Simulation summary

orthorhombic FeCo₂NiB₂ (Fmm2) | WC | net magnetic moment μ: 0.7 Bohr magnetons per atom
L12 TiPd₃ | EAM (force field) | polycrystalline shear modulus in the Voigt-Reuss-Hill approximation: 33.94 GPa | Hill Young's modulus E_H: 94.32 GPa | C11: 164.7 GPa | C12: 131.3 GPa | C44: 54.39 GPa | polycrystalline Poisson's ratio ν (Hill average): 0.390
orthorhombic Na₆Cl₅I (Cmmm), +1.5% biaxial strain in (001), no Poisson relaxation | PBE (remark: doubtful) | hole conductivity effective mass (directional harmonic mean): 1.317 mₑ
monoclinic YScGa₆N₈ (C2/m) | SevenNet-0 (machine-learned potential) | minimum optical phonon frequency ω_min at the Γ point (imaginary modes negative): -174.6 cm-1
trigonal Tl₄HfSnF₁₂ (P-3m1) | LDA | crystallographic density D_x: 7.949 g/cm³ | average nearest-neighbor distance: 2.145 angstrom | unit cell dimension a: 5.903 angstrom | length of lattice vector c: 9.294 angstrom | ⟨d_NN⟩ (Hf site, 6-fold coordination): 1.987 angstrom
rhombohedral AuAlO₂ (R-3m) | LDA | electron effective mass m*: 0.61 mₑ
trigonal YScGaN₃ (P3m1) | r2SCAN (remark: doubtful: it includes the strain energy of another functional's geometry) | ΔH_f: -1.4 eV per atom
monoclinic Fe₇Co₄Ni₃ (Pm), under +0.75% shear between [001] and [010] | EAM (force field) | E_strain: 0.194 meV atom⁻¹ | shear stress τ: 0.718 GPa